Simulation summary

crystal; space group; case; theory; remark; result
NbWS2Te2; #187; substitutional In on the W site, 1 in 4; rev-vdW-DF2; -; D(E) averaged from about 0.4 eV below to about 0.4 eV above E_F 0.699 states/eV per atom
HfZrW4; F-43m; Ti substituting for Hf, 1 in 4; DFT (PBE); -; D(E) averaged from about 0.4 eV below to about 0.4 eV above E_F 0.490 states/eV per atom
MoReS4; -; two-dimensional (2D) nanosheet; DFT (PBE); -; D(E) averaged from about 0.4 eV below to about 0.4 eV above E_F 0.399 states/eV per atom
Rh; -; -; DFT (PBE); -; D(E) averaged from about 0.4 eV below to about 0.4 eV above E_F 1.450 states/eV per atom
CaCo2As2; #139; substitutional Ge on the As site, 10% Ge; DFT (PBEsol); -; "D(E) averaged from about 0.4 eV below to about 0.4 eV above E_F 0.670 states/eV per atom; net spin magnetic moment per cell 6.235 μB; maximum site-projected spin moment 0.644 μB"
fluorite-type PtAl2; -; neutral Al-on-Pt antisite defect, 24-atom cell; r2SCAN meta-GGA; -; D(E) averaged from about 0.4 eV below to about 0.4 eV above E_F 0.349 states/eV per atom
L12 Pd3Fe; -; substitutional Cr on the Fe site, 1 in 8; DFT (PBE); -; "D(E) averaged from about 0.4 eV below to about 0.4 eV above E_F 1.036 states/eV per atom; spin polarization near E_F -32.81 %; net spin magnetic moment per cell 33.59 μB; maximum site-projected spin moment 3.317 μB"
SnGe4; #12; -; DFT-LDA; -; D(E) averaged from about 0.4 eV below to about 0.4 eV above E_F 0.087 states/eV per atom
Sn2GeSi; #156; neutral Si-on-Ge antisite defect, 36-atom cell; DFT (PBE); -; D(E) averaged from about 0.4 eV below to about 0.4 eV above E_F 0.265 states/eV per atom
Li2Pd3SN8; R-3m; -; DFT (PBE); -; D(E) averaged from about 0.4 eV below to about 0.4 eV above E_F 0.589 states/eV per atom
W2B; #140; -; TPSS; -; D(E) averaged from about 0.4 eV below to about 0.4 eV above E_F 0.545 states/eV per atom
HfTiSi2; #11; -; DFT (PBE); doubtful: the average over energy may be far from the value at the Fermi level itself, and can even change the other way; D(E) averaged from about 0.4 eV below to about 0.4 eV above E_F 0.371 states/eV per atom
HfZr2N3; #187; substitutional W on the Hf site, 16.7% W; r2SCAN meta-GGA; -; D(E) averaged from about 0.4 eV below to about 0.4 eV above E_F 0.261 states/eV per atom
WMoTe4; -; sheet; DFT (PBE); -; D(E) averaged from about 0.4 eV below to about 0.4 eV above E_F 0.251 states/eV per atom
TiNbSi4; #38; -; r2SCAN meta-GGA; -; D(E) averaged from about 0.4 eV below to about 0.4 eV above E_F 0.371 states/eV per atom
SrGaAl2As; #156; substitutional Ge on the Ga site, 1 in 6; vdW-DF; -; D(E) averaged from about 0.4 eV below to about 0.4 eV above E_F 0.233 states/eV per atom